Computed values

Ta2Al4C5 in R-3m | r2SCAN with the coupling to phonons | Sommerfeld constant γ from r2SCAN 6.73 mJ/(mol K²)
Zr2InC MAX phase in P63/mmc | r2SCAN with the coupling to phonons | Sommerfeld constant γ from r2SCAN 2.90 mJ/(mol K²)
Zr8O3N2 in C2/m | r2SCAN with the coupling to phonons | Sommerfeld constant γ from r2SCAN 11.81 mJ/(mol K²)
Zr2Ni12P7 in P-6 | r2SCAN with the coupling to phonons | Sommerfeld constant γ from r2SCAN 21.25 mJ/(mol K²)
ZrNbB3 in Cmcm | r2SCAN with the coupling to phonons | Sommerfeld constant γ from r2SCAN 2.00 mJ/(mol K²)
Sc2WC2 in C2/c | r2SCAN with the coupling to phonons | Sommerfeld constant γ from r2SCAN 6.14 mJ/(mol K²)
Er2Ni2Sn in P4/mbm | r2SCAN with the coupling to phonons | Sommerfeld constant γ from r2SCAN 8.87 mJ/(mol K²)
LuPt2B in P6222 | r2SCAN with the coupling to phonons | Sommerfeld constant γ from r2SCAN 2.55 mJ/(mol K²)
PrPdSn in P-62m | r2SCAN with the coupling to phonons | Sommerfeld constant γ from r2SCAN 2.71 mJ/(mol K²)
ScHf5 in P-62m | r2SCAN with the coupling to phonons | Sommerfeld constant γ from r2SCAN 11.06 mJ/(mol K²)
Hf4ZrC4 in C2/m | r2SCAN with the coupling to phonons | Sommerfeld constant γ from r2SCAN 6.23 mJ/(mol K²)
ZrTa2C3 in Immm | r2SCAN with the coupling to phonons | Sommerfeld constant γ from r2SCAN 6.69 mJ/(mol K²)
BaErCd4 in P6/mmm | r2SCAN with the coupling to phonons | Sommerfeld constant γ from r2SCAN 15.50 mJ/(mol K²)
LaIr2Ge2 in P4/nmm | r2SCAN with the coupling to phonons | Sommerfeld constant γ from r2SCAN 9.71 mJ/(mol K²)
AuAs2 in Pa-3 | r2SCAN with the coupling to phonons | Sommerfeld constant γ from r2SCAN 4.02 mJ/(mol K²)
Zr5NbC6 in C2/m | r2SCAN with the coupling to phonons | Sommerfeld constant γ from r2SCAN 6.97 mJ/(mol K²)